Computed values

We ran r2SCAN+rVV10 on zinc tin nitride (space group P31m) and found that its B$_{0}$ is 153 GPa.

We ran r²SCAN on B2 Bi1 O6 Y1 (space group R$\bar{3}$) and found that its B$_{0}$ is 139 GPa.

When Cs1 La2 P1 S2 (space group P6$_{3}$/mmc) is calculated with r2SCAN+rVV10, the B$_{0}$ is 50 GPa.

When MoTeO6 (space group P21/c) is calculated with r2SCAN+U, the B$_{0}$ is 83 GPa.

We ran r²SCAN on N6 Ti5 (space group Cmcm) and found that its B$_{0}$ is 263 GPa.

When ordered NiGe$_{0.5}$Si$_{0.5}$ (space group Pmc2$_{1}$) is calculated with r²SCAN, the B$_{0}$ is 164 GPa.

We ran r²SCAN on Cr1 F12 Li1 Mg4 (space group P2$_{1}$2$_{1}$2) and found that its B$_{0}$ is 94 GPa.

When Sr3Bi2Al2O3 (space group R32) is calculated with r²SCAN, the B$_{0}$ is 47 GPa.

We ran r2SCAN+rVV10 on ZrSn(BO3)2 (space group R-3) and found that its B$_{0}$ is 118 GPa.

We ran r²SCAN on Ba24 La1 O25 (space group I4/m) and found that its B$_{0}$ is 76 GPa.

When Au2In3Sn (space group Pn-3m) is calculated with r²SCAN, the B$_{0}$ is 71 GPa.

When KTlInAlTe4 (space group P4/nbm) is calculated with r2SCAN+rVV10, the B$_{0}$ is 25 GPa.

We ran r²SCAN on Al2 Ir2 Si1 (space group P$\bar{3}$m1) and found that its B$_{0}$ is 209 GPa.

We ran r²SCAN on Zr3Be2Pb2Si2 (space group P-3m1) and found that its B$_{0}$ is 93 GPa.

When stannite-type copper zinc silicon selenide is calculated with r²SCAN, the B$_{0}$ is 72 GPa.

We ran r²SCAN on O17 Pb12 (space group P1) and found that its B$_{0}$ is 39 GPa.